Computed values

DFT (r2SCAN) predicts that a Si dangling bond (backed by two Si and one O) near the interface of HfO2/SiO2 on Si(001) (model 2) (0.5 Å into the Si from interface 1, the upper (001) face of Si against SiO2, total charge 0, reaction: Si• + HCl → Si-Cl + H) (remark: one path at one site in one model; not checked against measurements) has an E$_{a}$,fwd of 0.53 eV, an activation energy of the reverse reaction of 0.41 eV and an energy change of the reaction (products minus reactants) of 0.12 eV. hybrid DFT (HSE06) predicts that interstitial O in the SiO$_{2}$/Si(111) interface region (5.6 Å from interface 2 in a-SiO$_{2}$, bonded to 2 Si for q = 0 and to 2 Si for q = -2) (remark: one site in one model; shallow levels aren't counted; the defect moves or rebonds away from this site; its depth differs with its charge) has an equilibrium charge state at E$_{F}$ = E$_{VBM}$ of Si of 0.00 e and a most stable charge state for a Fermi level at the Si conduction-band edge of -2 e. r2SCAN ΔSCF predicts that an O atom (bonded to 2 Hf at 1.90 to 1.95 Å with an angle of 140°; 2.5 Å from the defect's centre; 2.7 Å into the monoclinic HfO2(001) from the electrode's outer plane) at an O vacancy (1.9 Å into the monoclinic HfO2(001) from the electrode's outer plane) in a stack of monoclinic HfO2(001) between TaN(001) electrodes (remark: atoms' shifts narrowly missed their lab check; one small model of the interface; the stack has a lower, rebuilt form; atoms move off their sites; the shift's zero is unsure by a few tenths of an eV) has an O 1s core-level shift relative to the mean binding energy 3 to 5.5 Å from the metal in defect-free monoclinic HfO$_{2}$(001) of -1.10 eV. ωB97X-D3(BJ) gives the product complex of the gas-phase protolysis Al(N(CH3)2)3 + HBr → Al(N(CH3)2)2Br + HN(CH3)2 (singlet) an Al-N internuclear distance for the bond broken in going from reactants to products of 2.03 Å, a MBO(Al–N) for the bond broken during the reaction of 0.58, a H-Br internuclear distance for the bond broken in going from reactants to products of 3.16 Å, a MBO(H–Br) for the bond broken during the reaction of 0.00, a d(Al–Br) for the bond formed by the reaction of 2.32 Å and a MBO(Al–Br) for the bond formed during the reaction of 1.01. hybrid DFT (HSE06) gives a Te-on-S substitution in zinc-blende cadmium monosulfide (F$\bar{4}$3m) a nearest-neighbour Te–S distance, charge state +2 of 2.45 Å and a displacement of Te from the lattice site in charge state +2 of 0.67 Å. DFT (r2SCAN) gives cubic RuSi (ruthenium monosilicide) (Pm$\bar{3}$m) (shear plane (110), shear direction [001], constant isotropic confining pressure 8 GPa, all other stresses relaxed, stress and strain zeroed after pressurization) (remark: past the first instability in r2SCAN) an interatomic distance of the most elongated Ru-Si neighbor pair at 14% applied shear strain of 2.711 Å, an interatomic distance of the most elongated Ru-Si neighbor pair at 17.5% applied shear strain of 2.777 Å, an interatomic distance of the most elongated Ru-Si neighbor pair at 21% applied shear strain of 2.847 Å, an interatomic distance of the most elongated Ru-Si neighbor pair at 24.5% applied shear strain of 2.919 Å, an interatomic distance of the most elongated Ru-Si neighbor pair at 28% applied shear strain of 2.990 Å and an interatomic distance of the most elongated Ru-Si neighbor pair at 31.5% applied shear strain of 3.062 Å. r2SCAN+rVV10//rev-vdW-DF2 gives the reaction (CH3)3CNH2* → CH3C(CH2)(CH3)NH2* + H* on Ru(0001) precovered with 1.3 cod per nm² (1.59 nm² cell, cod: 1,5-cyclooctadiene) (remark: the same calculation in rev-vdW-DF2 missed its lab check on clean surfaces' barriers; any barrier to entering the layer is left out) an E$_{TS}$ − E(gas-phase reactant) of -0.69 eV. LAK ΔSCF on r2SCAN geometries gives an O atom (bonded to 4 Hf at 2.09 to 2.69 Å; 2.5 Å from the defect's centre; 4.3 Å into the monoclinic HfO2(010) from the electrode's outer plane) at interstitial F (1.9 Å into the monoclinic HfO2(010) from the electrode's outer plane) in a stack of monoclinic HfO2(010) between Pt(111) electrodes (remark: atoms' shifts narrowly missed their lab check; one small model of the interface; the shift's zero is unsure by a few tenths of an eV) an O 1s core-level shift relative to the mean binding energy 3 to 5.5 Å from the metal in defect-free monoclinic HfO$_{2}$(010) of -0.05 eV. DFT (r2SCAN) predicts that an O atom (bonded to 2 In and 1 Ga; 1.89 Å from the defect) at interstitial H (charge +1; as a hydroxyl; nearest metals In at 2.5 Å, In at 2.7 Å, In at 2.7 Å, In at 2.8 Å and In at 2.9 Å) in non-crystalline In-Ga oxide of metal composition In:Ga = 2:1 (remark: not checked against measurements; a learned potential made the glass; without the cell's charged background, about 0.2 eV higher per unit of positive charge; with the core hole its sign may differ) has an O 1s binding energy shift without final-state effects, relative to the O average in the defect-free film of 0.15 eV and an initial-state ΔBE(O 1s) vs. the same atom without the defect of 0.36 eV. DFT (r2SCAN) gives cubic SiC (carborundum) (F$\bar{4}$3m) ([100] tensile test at a constant confining pressure of 4 GPa, other stresses relaxed, stress and strain measured from the hydrostatically compressed state) a separation of the silicon–carbon neighbours most extended by the load at 12.5% applied tensile strain of 1.931 Å, a separation of the silicon–carbon neighbours most extended by the load at 15% applied tensile strain of 1.945 Å, a separation of the silicon–carbon neighbours most extended by the load at 17.5% applied tensile strain of 1.961 Å, a separation of the silicon–carbon neighbours most extended by the load at 20% applied tensile strain of 1.978 Å, a separation of the silicon–carbon neighbours most extended by the load at 22.5% applied tensile strain of 1.996 Å and a separation of the silicon–carbon neighbours most extended by the load at 25% applied tensile strain of 2.015 Å. DFT (r2SCAN) gives an O atom (bonded to 2 Ga and 1 Zn; 2.59 Å from the defect) at an O vacancy with one H 2.5 Å away (charge -1; as H on metal; the missing O was bonded to 2 Ga and 2 Zn; the metals nearest to the vacant site are Zn at 1.6 Å, Ga at 2.1 Å, Ga at 2.2 Å, Zn at 2.4 Å and Ga at 3.6 Å) in non-crystalline Ga-Zn oxide of metal composition Ga:Zn = 2:1 (remark: such values missed their lab check; a learned potential made the glass; metals trap two of the electrons) an electric quadrupole coupling constant C_Q of the O-17 nucleus of 5.11 MHz and a η (EFG) of 0.30. HSE06 on r2SCAN+rVV10 geometries predicts that cubic zinc-blende GaN with 8.33% of the cations substituted by Li and 8.33% by Ta (0 GPa, Ga$_{40}$Li$_{4}$Ta$_{4}$N$_{48}$ quasirandom supercell, single configuration) (remark: not checked against measurements) has a ΔE$_{VBM}$ with respect to the wurtzite phase (aligned at anion sites) of 0.46 eV and a ΔCBM vs. wurtzite, anion alignment of 0.32 eV. DFT (r2SCAN) predicts that an O atom (bonded to 4 Zn; 3.89 Å from the defect) at interstitial H (charge -1; as H on metal; nearest metals Zn at 1.6 Å, Zn at 1.7 Å, Zn at 3.1 Å, Zn at 3.5 Å and Ga at 3.5 Å) in non-crystalline Ga-Zn oxide of metal composition Ga:Zn = 1:5 (remark: such values missed their lab check; a learned potential made the glass; usually not the lowest form at this charge; includes a lasting rearrangement of the glass) has an electric quadrupole coupling constant C_Q of the O-17 nucleus of -1.69 MHz and a η (EFG) of 0.21. r2SCAN on r2SCAN+rVV10 geometries gives Ti-doped 2H-MoS$_{2}$ (P63/mmc) with 2% of Mo sites substituted (3.7×10²⁰ cm⁻³) (bulk layered material, ordered neutral dopants, lattice constants fixed at pristine r2SCAN+rVV10 values, SOC neglected) (remark: not checked against measurements; its carriers just fill a band of the ordered array, and might be free in a random alloy) a calculated Δ(E$_{C}$ − E$_{V}$) on doping for the host-like band edges of -0.071 eV. DFT (r2SCAN) predicts that an O atom (bonded to 2 In and 2 Zn; 2.83 Å from the defect) at an O vacancy with one H 3.8 Å away (charge -1; as H on metal; the missing O was bonded to 3 In and 1 Zn; the metals nearest to the vacant site are Zn at 1.8 Å, In at 1.8 Å, In at 2.2 Å, Zn at 2.9 Å and In at 3.2 Å) in non-crystalline In-Zn oxide of metal composition In:Zn = 2:1 (remark: such values missed their lab check; a learned potential made the glass; it may ionize in a larger cell; metals trap two of the electrons, and in HSE06 such forms are almost never as stable as charge +1) has an electric quadrupole coupling constant C_Q of the O-17 nucleus of -3.23 MHz and a η (EFG) of 0.13. DFT (r2SCAN) predicts that an In atom (bonded to 6 O; 3.44 Å from the defect) at interstitial H (charge -1; as H on metal; nearest metals In at 1.9 Å, In at 2.0 Å, Zn at 2.7 Å, In at 3.2 Å and In at 3.4 Å) in amorphous In-Zn oxide (In:Zn = 5:1) (remark: such values missed their lab check, which had only other elements; a learned potential made the glass; usually not the lowest form at this charge) has a ¹¹⁵In quadrupolar coupling constant C_Q of 165 MHz and a η (EFG) of 0.86.